Computed values

Within DFT-r2SCAN, Zn at the Ga position next to Te at the P position in zinc-blende GaP (charge 0) (remark: such values missed their lab check, which had only other elements; one k-point can split like atoms by about 0.3 eV) is found to have an initial-state P 2p core-level binding-energy shift relative to the perfect crystal, averaged over 3 atoms 2.9 Å from the defect center of -0.34 eV, an initial-state Ga 2p core-level binding-energy shift relative to the perfect crystal, averaged over 3 atoms 3.3 Å from the defect center of 0.22 eV, an initial-state Ga 2p core-level binding-energy shift relative to the perfect crystal, averaged over 5 atoms 4.0 Å from the defect center of -0.05 eV and an initial-state Ga 2p core-level binding-energy shift relative to the perfect crystal, averaged over 3 atoms 4.7 Å from the defect center of -0.14 eV.